Task: estimate the WC result for a sheet of Zr2Pt2SeS7.
Answer: calculated band gap 1.0 eV

Q: What does HSE06@PBE give for the tetragonal Cl₃K₂Rb(110) surface (I4/mmm) (12.7 Å film)?
A: The calculated band gap is 6.2 eV.

Q: What does HSE06@PBE give for the alpha-cristobalite silica(001) surface (15.8 Å film)?
A: The calculated band gap is 5.7 eV.
Experimentally, bulk SiO2 (phase not stated) has a band gap of 8.8 eV (approximate value).

Task: estimate the DFT-PBEsol result for the (010) surface of CdHg4ZnSe6 (Cm) (12.8 Å film).
Answer: calculated band gap 0.5 eV

Task: estimate the DFT-PBEsol result for the trigonal As₂Ga₃Sb(11-20) surface (P3m1) (4.1 Å film).
Answer: calculated band gap 1.3 eV

Q: What does DFT-PBEsol give for a slab cut parallel to the (110) plane of cobalt disilicide (CoSi₂) (about 9 Å thick, with Mo for the outermost Si)?
A: The calculated band gap is 0.0 eV.

Task: estimate the DFT-PBE result for the orthorhombic In₂N₃Y(010) surface (Immm) (9.7 Å film).
Answer: calculated band gap 0.4 eV

Task: estimate the DFT (LDA) result for Hg2SeS (P-4m2).
Answer: calculated band gap 0.0 eV